First-principles data

formula  system  method  remark  result
conversion of adsorbed Ru(C$_{2}$H$_{5}$) and adsorbed oxygen into adsorbed Ru(CH$_{3}$CH) and adsorbed OH on Ru(10-15)  -  harmonic transition-state theory on optB88-vdW//rev-vdW-DF2  the same calculation in rev-vdW-DF2 missed its lab check on barriers  log10 of the forward rate constant in s⁻¹ at 200 °C, per site at unit coverages 1.3; log10 of the forward rate constant in s⁻¹ at 300 °C, per site at unit coverages 3.3; log10 of the forward rate constant in s⁻¹ at 400 °C, per site at unit coverages 4.7; common logarithm of the rate constant of the back reaction in s⁻¹ per site, at 300 °C and unit coverages 4.0
CH$_{3}$CH$_{2}$CH$_{2}$CH* → CH$_{3}$CH$_{2}$CH$_{2}$C* + H* on Mo(110)  -  harmonic transition-state theory on optB88-vdW//rev-vdW-DF2  the same calculation in rev-vdW-DF2 missed its lab check on barriers  log₁₀ of the forward rate constant k$_{f}$ (s⁻¹) at 200 °C 11.2; log₁₀ of the forward rate constant k$_{f}$ (s⁻¹) at 300 °C 11.7; log₁₀ of the forward rate constant k$_{f}$ (s⁻¹) at 400 °C 12.0; common logarithm of the rate constant of the back reaction in s⁻¹ per site, at 300 °C and unit coverages 4.7
decomposition of adsorbed SiIOC(CH$_{3}$)(CHC(CH$_{3}$)(O)) to adsorbed SiOC(CH$_{3}$)(CHC(CH$_{3}$)(O)) and an adsorbed iodine atom on the silicon-terminated (011) surface of RhSi in the MnP structure (indexed with b < a < c)  -  harmonic transition-state theory on r²SCAN+rVV10//rev-vdW-DF2  the same calculation in rev-vdW-DF2 missed its lab check on barriers  log₁₀ of the forward rate constant k$_{f}$ (s⁻¹) at 200 °C 2.8; log₁₀ of the forward rate constant k$_{f}$ (s⁻¹) at 300 °C 4.5; log₁₀ of the forward rate constant k$_{f}$ (s⁻¹) at 400 °C 5.7; common logarithm of the rate constant of the back reaction in s⁻¹ per site, at 300 °C and unit coverages 9.0
CHNH$_{2}$* → CHNH* + H* on C49 TiSi$_{2}$(021) (Si-terminated, a < c < b setting)  -  harmonic transition-state theory on RPBE//rev-vdW-DF2  the surface itself rearranges  log₁₀ of the forward rate constant k$_{f}$ (s⁻¹) at 200 °C 3.7; log₁₀ of the forward rate constant k$_{f}$ (s⁻¹) at 300 °C 5.3; log₁₀ of the forward rate constant k$_{f}$ (s⁻¹) at 400 °C 6.4; common logarithm of the rate constant of the back reaction in s⁻¹ per site, at 300 °C and unit coverages 1.5
CH$_{3}$CCH$_{3}$* → CH$_{3}$CCH$_{2}$* + H* on W(110)  -  harmonic transition-state theory on optB88-vdW//rev-vdW-DF2  the same calculation in rev-vdW-DF2 missed its lab check on barriers  log₁₀ of the forward rate constant k$_{f}$ (s⁻¹) at 200 °C 13.0; log₁₀ of the forward rate constant k$_{f}$ (s⁻¹) at 300 °C 13.0; log₁₀ of the forward rate constant k$_{f}$ (s⁻¹) at 400 °C 13.0; common logarithm of the rate constant of the back reaction in s⁻¹ per site, at 300 °C and unit coverages 2.3
CH$_{2}$NH* → CH$_{2}$N* + H* on Ir(111)  -  harmonic transition-state theory on rev-vdW-DF2  this method missed its lab check on barriers  log₁₀ of the forward rate constant k$_{f}$ (s⁻¹) at 200 °C 1.7; log₁₀ of the forward rate constant k$_{f}$ (s⁻¹) at 300 °C 3.8; log₁₀ of the forward rate constant k$_{f}$ (s⁻¹) at 400 °C 5.3; common logarithm of the rate constant of the back reaction in s⁻¹ per site, at 300 °C and unit coverages 2.4; reactive sticking coefficient at 300 °C (log10) 0.0
reaction HBr* → Br* + H* on N-terminated ε-TaN(10-11)  -  harmonic transition-state theory on RPBE//rev-vdW-DF2  the saddle is mainly another motion than the bond's breaking  log₁₀ of the forward rate constant k$_{f}$ (s⁻¹) at 200 °C 12.4; log₁₀ of the forward rate constant k$_{f}$ (s⁻¹) at 300 °C 12.5; log₁₀ of the forward rate constant k$_{f}$ (s⁻¹) at 400 °C 12.6; common logarithm of the rate constant of the back reaction in s⁻¹ per site, at 300 °C and unit coverages -9.9; reactive sticking coefficient at 300 °C (log10) -0.3
surface step ScI$_{2}$* + H* → ScI* + HI* on the Al/Sc-terminated (111) face of Al$_{3}$Sc  -  harmonic transition-state theory on optB88-vdW//rev-vdW-DF2  the same calculation in rev-vdW-DF2 missed its lab check on barriers; no saddle, and the path may rise further  log10 of the forward rate constant in s⁻¹ at 200 °C, per site at unit coverages -14.5; log10 of the forward rate constant in s⁻¹ at 300 °C, per site at unit coverages -9.4; log10 of the forward rate constant in s⁻¹ at 400 °C, per site at unit coverages -5.8
breakup of surface-bound CH$_{3}$NCH into an adsorbed CH$_{3}$NC fragment and one hydrogen adatom on the scandium/silicon-terminated (010) face of ScSi (c the shortest axis, b the longest)  -  harmonic transition-state theory on optB88-vdW//rev-vdW-DF2  the same calculation in rev-vdW-DF2 missed its lab check on barriers  log₁₀ of the forward rate constant k$_{f}$ (s⁻¹) at 200 °C 6.0; log₁₀ of the forward rate constant k$_{f}$ (s⁻¹) at 300 °C 7.2; log₁₀ of the forward rate constant k$_{f}$ (s⁻¹) at 400 °C 8.1; common logarithm of the rate constant of the back reaction in s⁻¹ per site, at 300 °C and unit coverages 5.7
elementary step Rh(CH$_{2}$CHCH$_{2}$)$_{2}$(CH$_{2}$CHCH)* + * → Rh(CH$_{2}$CHCH$_{2}$)$_{2}$* + CH$_{2}$CHCH* on Rh(211)  -  harmonic transition-state theory on RPBE//rev-vdW-DF2  the saddle is mainly another motion than the bond's breaking  log₁₀ of the forward rate constant k$_{f}$ (s⁻¹) at 200 °C 12.2; log₁₀ of the forward rate constant k$_{f}$ (s⁻¹) at 300 °C 12.4; log₁₀ of the forward rate constant k$_{f}$ (s⁻¹) at 400 °C 12.5; common logarithm of the rate constant of the back reaction in s⁻¹ per site, at 300 °C and unit coverages 7.3
the reaction CH3N(CH3)CH2C(CH3)O* → CH3N(CH3)CH2C(CH2)O* + H* on Ni-terminated δ-Ni2Si(100) (axes b < a < c)  -  harmonic transition-state theory on rev-vdW-DF2  this method missed its lab check on barriers  log₁₀ of the forward rate constant k$_{f}$ (s⁻¹) at 200 °C 8.8; log₁₀ of the forward rate constant k$_{f}$ (s⁻¹) at 300 °C 9.4; log₁₀ of the forward rate constant k$_{f}$ (s⁻¹) at 400 °C 9.8; common logarithm of the rate constant of the back reaction in s⁻¹ per site, at 300 °C and unit coverages 7.8; reactive sticking coefficient at 300 °C (log10) 0.0
the reaction Ti(N(CH3)2)3(NH2)(Cp)* → Ti(HN(CH3)2)(N(CH3)2)2Cp(NH)* on N/Ti-terminated TiN(100)  -  harmonic transition-state theory on r²SCAN+rVV10//rev-vdW-DF2  the same calculation in rev-vdW-DF2 missed its lab check on barriers; further bonds break past the saddle  log₁₀ of the forward rate constant k$_{f}$ (s⁻¹) at 200 °C 1.5; log₁₀ of the forward rate constant k$_{f}$ (s⁻¹) at 300 °C 4.0; log₁₀ of the forward rate constant k$_{f}$ (s⁻¹) at 400 °C 5.7; log10 of the reverse rate constant in s⁻¹ at 300 °C -5.1
CCCHO* → CCCO* + H* on Cu(111)  -  harmonic transition-state theory on r²SCAN+rVV10//rev-vdW-DF2  the same calculation in rev-vdW-DF2 missed its lab check on barriers  log₁₀ of the forward rate constant k$_{f}$ (s⁻¹) at 200 °C 1.5; log₁₀ of the forward rate constant k$_{f}$ (s⁻¹) at 300 °C 3.5; log₁₀ of the forward rate constant k$_{f}$ (s⁻¹) at 400 °C 5.0; common logarithm of the rate constant of the back reaction in s⁻¹ per site, at 300 °C and unit coverages 5.8
reaction Al(N(CH3)2)3* + Ni(tmeda)Cl2* → Al(N(CH3)2)3Cl* + Ni(tmeda)Cl* on Al/Ni-terminated NiAl(110)  tmeda: tetramethylethylenediamine  harmonic transition-state theory on r²SCAN+rVV10//rev-vdW-DF2  the same calculation in rev-vdW-DF2 missed its lab check on barriers; only an estimate, as no saddle converged  log10 of the forward rate constant in s⁻¹ at 200 °C, per site at unit coverages 3.9; log10 of the forward rate constant in s⁻¹ at 300 °C, per site at unit coverages 5.3; log10 of the forward rate constant in s⁻¹ at 400 °C, per site at unit coverages 6.3; common logarithm of the rate constant of the back reaction in s⁻¹ per site, at 300 °C and unit coverages 4.2
surface reaction SiIN(C(CH$_{3}$)(NCH$_{3}$))(CH$_{3}$)(ads) → SiN(C(CH$_{3}$)(NCH$_{3}$))(CH$_{3}$)(ads) + I(ads) on CoSi(100) (Co/Si termination)  -  harmonic transition-state theory on RPBE//rev-vdW-DF2  an adsorbate has partly split; close to its periodic image, so may depend on the cell's size  log₁₀ of the forward rate constant k$_{f}$ (s⁻¹) at 200 °C 8.8; log₁₀ of the forward rate constant k$_{f}$ (s⁻¹) at 300 °C 9.5; log₁₀ of the forward rate constant k$_{f}$ (s⁻¹) at 400 °C 10.1
surface reaction Mo(NH$_{3}$)Cl$_{5}$(ads) → MoCl$_{5}$(ads) + NH$_{3}$(ads) on Mo/N-terminated β-Mo$_{2}$N(001)  -  harmonic transition-state theory on rev-vdW-DF2  this method missed its lab check on barriers; only an estimate, as no saddle converged  log₁₀ of the forward rate constant k$_{f}$ (s⁻¹) at 200 °C 8.5; log₁₀ of the forward rate constant k$_{f}$ (s⁻¹) at 300 °C 9.3; log₁₀ of the forward rate constant k$_{f}$ (s⁻¹) at 400 °C 9.9
the reaction CH3C(CH2)OH* → CH3C(CH)OH* + H* on Si-terminated CoSi2(111)  -  harmonic transition-state theory on r²SCAN+rVV10//rev-vdW-DF2  the same calculation in rev-vdW-DF2 missed its lab check on barriers  log₁₀ of the forward rate constant k$_{f}$ (s⁻¹) at 200 °C 9.5; log₁₀ of the forward rate constant k$_{f}$ (s⁻¹) at 300 °C 10.0; log₁₀ of the forward rate constant k$_{f}$ (s⁻¹) at 400 °C 10.4; common logarithm of the rate constant of the back reaction in s⁻¹ per site, at 300 °C and unit coverages 6.1; reactive sticking coefficient at 300 °C (log10) 0.0
ZnCl* + H* → Zn* + HCl* on the Ni(111) surface  -  harmonic transition-state theory on optB88-vdW//rev-vdW-DF2  the same calculation in rev-vdW-DF2 missed its lab check on barriers; no saddle was found on the path  log10 of the forward rate constant in s⁻¹ at 200 °C, per site at unit coverages -1.9; log10 of the forward rate constant in s⁻¹ at 300 °C, per site at unit coverages 1.2; log10 of the forward rate constant in s⁻¹ at 400 °C, per site at unit coverages 3.3; common logarithm of the rate constant of the back reaction in s⁻¹ per site, at 300 °C and unit coverages 12.3
reaction Si2H6* → SiH3SiH2* + H* on Ni/Si-terminated NiSi(111) precovered with 1.9 acac per nm²  1.54 nm² cell, acac: acetylacetonate  harmonic transition-state theory on r²SCAN+rVV10//rev-vdW-DF2  the same calculation in rev-vdW-DF2 missed its lab check on clean surfaces' barriers; getting through the layer probably has a higher barrier; no saddle, as the path falls straight to the products  log₁₀ of the forward rate constant k$_{f}$ (s⁻¹) at 200 °C 11.1; log₁₀ of the forward rate constant k$_{f}$ (s⁻¹) at 300 °C 11.0; log₁₀ of the forward rate constant k$_{f}$ (s⁻¹) at 400 °C 11.0; common logarithm of the rate constant of the back reaction in s⁻¹ per site, at 300 °C and unit coverages 1.6; log10 of the unblocked reaction probability per gas-surface encounter at 300 °C (no blocking by the layer) -0.6
SiClF$_{2}$_ad → SiF$_{2}$_ad + Cl_ad on PtSi (011) (Si-terminated, axes b < a < c)  -  harmonic transition-state theory on r²SCAN+rVV10//rev-vdW-DF2  the same calculation in rev-vdW-DF2 missed its lab check on barriers  log₁₀ of the forward rate constant k$_{f}$ (s⁻¹) at 200 °C 8.1; log₁₀ of the forward rate constant k$_{f}$ (s⁻¹) at 300 °C 8.9; log₁₀ of the forward rate constant k$_{f}$ (s⁻¹) at 400 °C 9.4; common logarithm of the rate constant of the back reaction in s⁻¹ per site, at 300 °C and unit coverages 6.5
O atom transfer from adsorbed CH$_{3}$C(O)CHC(CH$_{2}$)O to the Si-terminated NiSi$_{2}$(111) surface, leaving CH$_{3}$C(O)CHCCH$_{2}$*  -  harmonic transition-state theory on RPBE//rev-vdW-DF2  the surface itself rearranges  log₁₀ of the forward rate constant k$_{f}$ (s⁻¹) at 200 °C 6.4; log₁₀ of the forward rate constant k$_{f}$ (s⁻¹) at 300 °C 7.4; log₁₀ of the forward rate constant k$_{f}$ (s⁻¹) at 400 °C 8.2; common logarithm of the rate constant of the back reaction in s⁻¹ per site, at 300 °C and unit coverages 8.0
SiI$_{2}$OCH$_{3}$* dissociation to CH$_{3}$O* + SiI$_{2}$* on NbSi$_{2}$(10-12)-Si  -  harmonic transition-state theory on r²SCAN+rVV10//rev-vdW-DF2  the same calculation in rev-vdW-DF2 missed its lab check on barriers  log₁₀ of the forward rate constant k$_{f}$ (s⁻¹) at 200 °C 9.8; log₁₀ of the forward rate constant k$_{f}$ (s⁻¹) at 300 °C 10.3; log₁₀ of the forward rate constant k$_{f}$ (s⁻¹) at 400 °C 10.6
reaction Ta(CH$_{3}$)$_{3}$Cl$_{2}$* + Al(CH$_{3}$)$_{2}$Cl* → Ta(CH$_{3}$)$_{3}$Cl* + Al(CH$_{3}$)$_{2}$Cl$_{2}$* on the Al-terminated Al$_{3}$Ta(110) surface  -  harmonic transition-state theory on rev-vdW-DF2  this method missed its lab check on barriers; an adsorbed state has a lower form, perhaps behind a barrier; only an estimate, as no saddle converged; further bonds break past the saddle  log10 of the forward rate constant in s⁻¹ at 200 °C, per site at unit coverages 2.4; log10 of the forward rate constant in s⁻¹ at 300 °C, per site at unit coverages 4.3; log10 of the forward rate constant in s⁻¹ at 400 °C, per site at unit coverages 5.6
Br atom transfer from adsorbed SiHBr$_{2}$ to the Si-terminated TaSi$_{2}$(10-12) surface, leaving SiHBr*  -  harmonic transition-state theory on r²SCAN+rVV10//rev-vdW-DF2  the same calculation in rev-vdW-DF2 missed its lab check on barriers; no saddle was found on the path  log₁₀ of the forward rate constant k$_{f}$ (s⁻¹) at 200 °C 12.2; log₁₀ of the forward rate constant k$_{f}$ (s⁻¹) at 300 °C 12.5; log₁₀ of the forward rate constant k$_{f}$ (s⁻¹) at 400 °C 12.7